Simulation summary

Compound	Space group	Case	Functional	Remark	Result
Sr$_{3}$NiAl$_{3}$Ge$_{2}$	P31m, trigonal	neutral point defect Va$_{Al}$, 27-atom cell	r²SCAN+SOC	-	average DOS within approximately ±0.4 eV of the Fermi level 0.449 states/eV per atom
Ga$_{4}$BP$_{5}$	R3m, rhombohedral	-	PET-OMat-S (machine-learned potential)	-	E$_{f}$ -0.27 eV/atom
NH$_{4}$At	P$\bar{4}$3m, cubic	-	HSE06	-	calculated E$_{g}$ 3.23 eV
Mg9Zr3Zn2Cu22	Cm	close pair	HSE06	doubtful: it includes the strain energy of another functional's geometry	defect pairing energy (negative when pairing is favourable) 0.030 eV
Sr$_{3}$SiO$_{5}$	P4/ncc, tetragonal	point defect Ag$_{Sr}$ (6-fold site), 1 in 12	PBEsol	-	substitution energy 6.37 eV
LaAuSi	P$\bar{6}$m2, hexagonal	-	PET-OMat-S (machine-learned potential)	without LO-TO splitting	highest optical phonon frequency at Γ 275 cm-1
RhSbO4	P21/c	(010) surface, 9.2 Å film	MS-PBEl	-	ionization potential (IP) 6.25 eV
ScZr$_{2}$Au$_{6}$	C2/m, monoclinic	(010)-oriented surface, 23.0 Å film	HISS	-	calculated E$_{g}$ 0.00 eV